Formula, Symmetry, Functional, Spectral extent of optical hyperbolicity [eV], Mean interband ε″ (800–2500 nm)
ZrNi3Zn9, #12, DFT-r2SCAN, 0.00, 55
Ti3NbSn2N2, #156, DFT-r2SCAN, 0.00, 35
Mg2PdSn, P4/mmm, DFT-r2SCAN, 0.00, 41
Ta6WMo5, #71, DFT-r2SCAN, 0.00, 29
Ba2PtGa3, Fmmm, DFT-r2SCAN, 0.00, 29
AgAl7, #69, DFT-r2SCAN, 0.00, 76
Sc5SiTe5, #12, r²SCAN+rVV10, 0.00, 5.4
Sr2PdAg3Zn4, P-4m2, DFT-r2SCAN, 0.00, 40
Fe2Ni, #71, DFT-r2SCAN, 0.00, 22
Nb2PtAu, #139, DFT-r2SCAN, 0.00, 41
TiV2Pt, P42/mmc, DFT-r2SCAN, 0.00, 63
Sc3S2, #166, DFT-r2SCAN, 0.00, 32
La2Pd3Al2, #63, DFT-r2SCAN, 0.00, 34
Ca2Cu4InGa3, P-4m2, DFT-r2SCAN, 0.00, 38
YIr4Zn8, #139, DFT-r2SCAN, 0.00, 32
Y4IrAu3, #123, DFT-r2SCAN, 0.00, 23